Computed values

Ir7As5Te3Se8 (R3, no. 146) was studied in r²SCAN+rVV10, where its volume equals 19 Å³/atom.
Ca4LaAsTe4 (I4/m, no. 87) was studied in r²SCAN+rVV10, where its E_f equals -1.9 eV per atom.
Tl2Cu2SnSe4 (Ibam, no. 72) was studied in r²SCAN+rVV10, where its magnetic moment equals 0.0 μB/atom.
Na2Li4Mg10O13 (R-3m, no. 166) was studied in r²SCAN+rVV10, where its magnetic moment equals 0.0 μB/atom.
Pd6In2B (P6_3mc, no. 186) was studied in GGA-PBEsol, where its magnetic moment equals 0.0 μB/atom.
The (0001) surface of CaCu5-type YCu5 (P6/mmm) was studied in r²SCAN, where its specific surface energy equals 1.6 J/m^2.
Within r²SCAN, U2Zr6P9 (P-31m) is found to have a theoretical bandgap of 0.0 eV.
Within r²SCAN, Ba2Ac2Si2O9 (P2_1/c, no. 14) is found to have a volume of 17 Å³/atom.
Within r²SCAN+rVV10, NH4C2HO4N6 (P2_1/c, no. 14) is found to have a crystal density of 1.96 g/cm^3, a formation energy ΔEcp relative to the most competing phases of 509 meV atom⁻¹ and a cohesive energy per atom of 4.16 eV per atom.
Within r²SCAN, Re9Al8Si10 (Pmm2, no. 25) is found to have a shear modulus of 171 GPa and a modulus of elasticity of 411 GPa.
CsTi5O8 (Pm, no. 6) was studied in r²SCAN (remark: the magnetic order is undecided), where its magnetic moment equals 0.1 μB/atom.
TlCoO2(OH)2 (Pc, no. 7) was studied in r²SCAN+rVV10, where its E_f equals -1.0 eV per atom.